{"formula": "SnGeSi", "sg": "C2/m, no. 12", "case": "+0.5% biaxial strain in the (001) plane", "xc": "SevenNet-l3i5 (machine-learned potential)", "cell volume per atom [Å3/atom]": 25.9}
{"formula": "CsTiSSe", "sg": "Pmm2, no. 25", "xc": "MACE-MPA-0 (machine-learned potential)", "cell volume per atom [Å3/atom]": 34.7}
{"formula": "Ta3Mo3Ga2C4", "sg": "P3m1", "xc": "PET-OMat-S (machine-learned potential)", "minimum optical phonon frequency ω_min at the Γ point (imaginary modes negative) [cm⁻¹]": 50.37}
{"formula": "MnCo", "sg": "P4/mmm, no. 123", "case": "-1% biaxial strain in the (110) plane", "xc": "MEAM (force field)", "energy relative to the unstrained structure [meV per atom]": 1.377, "mean in-plane stress (negative in compression) [GPa]": -1.966}